{"compound": "heavily doped InGaZnO4 (R3m) in which 1.4×10²¹ boron atoms per cm³ replace 11.1% of the indium atoms", "system": "crystal with Ga and Zn in separate layers, periodic array of neutral dopants, at the undoped r2SCAN lattice, site symmetry m, no spin-orbit coupling", "method": "LAK on r2SCAN geometries", "remark": "not checked against measurements; another form is close in energy, and other methods may prefer it", "relative conduction band velocity at EF assuming one electron per dopant (doped over undoped, with the dopant-array band-folding correction)": 0.95, "spectral weight of the unfolded conduction band at the hypothetical EF for n = N_dopant [%]": 89, "B contribution to the conduction band at the energy reached by filling it with one electron per dopant [%]": 0.7, "site-projected conduction-band weight (replaced atom, before doping, at the level reached with one electron per dopant) [%]": 2.9}
{"compound": "zircon-type hafnium orthosilicate", "system": "complex formed by hafnium-site lanthanum and interstitial hydrogen, charge 0, C1 symmetry, local vibrational mode: the 2nd highest of 4, a bend or wag of H across its bond to O", "method": "RPBE at r2SCAN's lattice", "harmonic mode frequency ω (96-site supercell, Brillouin zone sampled at one point) [cm⁻¹]": 1264}
{"compound": "m-hafnium dioxide", "system": "complex formed by hafnium-site tungsten and hafnium-site zirconium, charge 0, spin 1, about C1 symmetry, nucleus: Hf with 7 O at 2.04 to 2.24 Å, 3.4 Å from the atom with the most spin", "method": "r2SCAN on HSE06 geometries", "remark": "hardly checked against measurements for such a metal; the isotropic part lacks core polarization", "¹⁷⁷Hf isotropic hyperfine parameter a_iso [MHz]": 6.02, "¹⁷⁷Hf anisotropic hyperfine parameter b (A∥ = a + 2b) [MHz]": 0.20}
{"compound": "SiH2(NEt2)2 adsorbed on a free monolayer of WSe2", "system": "coverage 0.66 per nm², intact", "method": "ωB97M-V//r2SCAN+rVV10", "remark": "not checked against measurements", "adsorption energy (negative if bound) [eV]": -0.82}
{"compound": "bare CoSi2(111), ending in a Si-Co-Si trilayer", "system": "surface Co atom (bonded to 7 Si, and to P of the adsorbate; 2.0 Å below the adsorbate-free surface's top heavy atom) beside reacted PCl3 (split into P (on Co and Si), 2 × Cl (on Si) and Cl (on Co and Si)), coverage 0.91 per nm²", "method": "r2SCAN ΔSCF on r2SCAN+rVV10 geometries", "remark": "its lab check passed, but had no case like this; its calibration, in a metal, may not carry over; other products may be lower", "Co 2p3/2 binding energy (referenced to the Fermi level, calibrated to one measured line) [eV]": 778.50}
{"compound": "gamma-InSe", "space_group": "R3m", "system": "interstitial Ag", "method": "DD-RSH-CAM", "d_min(Ag–Se), q = +1 [Å]": 2.81}
{"compound": "amorphous Ga-Zn oxide (Ga:Zn = 1:1)", "system": "O atom (bonded to 3 Ga; 2.82 Å from the defect) at interstitial H (charge -1; as a hydroxyl; nearest metals Ga at 2.3 Å, Zn at 2.4 Å, Zn at 2.6 Å, Zn at 2.7 Å and Zn at 2.9 Å)", "method": "DFT (r2SCAN)", "remark": "not checked against measurements; a learned potential made the glass; metals trap two of the electrons; without the cell's charged background, about 0.2 eV higher per unit of positive charge; with the core hole its sign may differ", "O 1s BE shift (initial state only) vs. mean O BE of the defect-free film [eV]": 0.54, "change in the atom's initial-state O 1s binding energy on introducing the defect [eV]": 0.06}
{"compound": "bare Pt(111)", "system": "ordered monolayer of the alcohol C8H18O (R-OH → RO* + ½ H2, R = octyl), 5 molecules per nm², 1 per cell", "method": "BEEF-vdW on rev-vdW-DF2 geometries", "remark": "not checked against measurements", "grafting energy per molecule from the vapour onto the ungrafted surface (favourable when negative) [eV]": 0.28, "work function of the bare surface [eV]": 5.92}